Computed values

methylated a-SiO2 representing SiOCH, with surface densities of 2.8 nm⁻² for Si-CH3 and 1.4 nm⁻² for OH, full inhibitor layer of phenol (bound by phenol → C6H5O* + H*, opening a bond of the surface), grafting density 3.4 molecules/nm², 1.45 nm² simulation cell
functional: rev-vdW-DF2//r2SCAN+rVV10
remark: r2SCAN+rVV10 missed its lab check on layers' densities and losses; one patch of a glass that a learned potential made; the layer with a gap isn't in its best packing; the slab may have a lower form; this layer may not form
reaction energy of putting back the most weakly held molecule: -1.76 eV